Computed values

HSE06 hybrid DFT predicts that Sr3LaRuZnO8 [No. 38] (biaxial ε_∥ = -0.8%, (100) plane) has a largest on-site spin moment of 2.112 μB.